Cs2KTbCl6 (space group P4/mmm), P4/mmm order with 67% unlike pairs by r2SCAN50 → net magnetic moment 0.60 μB per atom
VZr2NbO8 (space group Cmm2) by PET-OMat-S (machine-learned potential) (remark: without LO-TO splitting) → highest zone-center phonon frequency 760 cm⁻¹
In5GaP4Sb2 (space group Pm) by BEEF-vdW → volume 29.0 Å³ per atom
D03 Fe3Ge, +1.5% uniaxial strain along [111] by MS2 → computed band gap 0.00 eV